{"compound": "Lu4Al3N7", "space_group": "#160", "method": "DFT (r2SCAN)", "elastic stiffness constant C13 [GPa]": 88.90, "elastic stiffness constant C33 [GPa]": 473.1, "elastic stiffness constant C44 [GPa]": 136.4, "polycrystalline Poisson's ratio ν (Hill average)": 0.246, "longitudinal sound speed in the polycrystalline material [km/s]": 6.384, "shear sound speed (polycrystalline) [km/s]": 3.705}
{"compound": "AgCuAl2S4", "space_group": "#121", "method": "DFT (PBEsol)", "elastic stiffness constant C13 [GPa]": 72.58, "elastic stiffness constant C33 [GPa]": 105.9, "elastic stiffness constant C44 [GPa]": 34.88, "polycrystalline Poisson's ratio ν (Hill average)": 0.357, "longitudinal sound speed in the polycrystalline material [km/s]": 5.654, "shear sound speed (polycrystalline) [km/s]": 2.662}
{"compound": "InAl3P2Sb2", "space_group": "#160", "method": "optB88-vdW", "elastic stiffness constant C13 [GPa]": 29.75, "elastic stiffness constant C33 [GPa]": 116.4, "elastic stiffness constant C44 [GPa]": 27.50, "polycrystalline Poisson's ratio ν (Hill average)": 0.265, "estimated Vickers hardness (empirical correlation) [GPa]": 4.815, "longitudinal sound speed in the polycrystalline material [km/s]": 5.096}
{"compound": "MgHgO2", "space_group": "#166", "method": "DFT-LDA", "elastic stiffness constant C13 [GPa]": 66.77, "elastic stiffness constant C33 [GPa]": 455.2, "elastic stiffness constant C44 [GPa]": 4.78, "polycrystalline Poisson's ratio ν (Hill average)": 0.378}
{"compound": "CsRbLiInH6", "space_group": "#156", "method": "DFT (PBEsol)", "elastic stiffness constant C13 [GPa]": 1.74, "elastic stiffness constant C33 [GPa]": 63.88, "elastic stiffness constant C44 [GPa]": 7.09, "polycrystalline Poisson's ratio ν (Hill average)": 0.237, "longitudinal sound speed in the polycrystalline material [km/s]": 3.092, "shear sound speed (polycrystalline) [km/s]": 1.815}
{"compound": "LaScGa2", "space_group": "#123", "method": "hybrid DFT (HSE06)", "elastic stiffness constant C13 [GPa]": 48.40, "elastic stiffness constant C33 [GPa]": 117.7, "elastic stiffness constant C44 [GPa]": 57.56, "polycrystalline Poisson's ratio ν (Hill average)": 0.257}
{"compound": "MoNi2", "space_group": "#191", "method": "HISS", "elastic stiffness constant C13 [GPa]": 141.9, "elastic stiffness constant C33 [GPa]": 569.3, "elastic stiffness constant C44 [GPa]": 61.04, "polycrystalline Poisson's ratio ν (Hill average)": 0.344, "longitudinal sound speed in the polycrystalline material [km/s]": 6.349, "shear sound speed (polycrystalline) [km/s]": 3.099}
{"compound": "Ca3BeN2O", "space_group": "#123", "method": "DFT (PBEsol)", "elastic stiffness constant C13 [GPa]": 48.67, "elastic stiffness constant C33 [GPa]": 225.1, "elastic stiffness constant C44 [GPa]": 27.30, "polycrystalline Poisson's ratio ν (Hill average)": 0.283, "longitudinal sound speed in the polycrystalline material [km/s]": 7.485, "shear sound speed (polycrystalline) [km/s]": 4.118}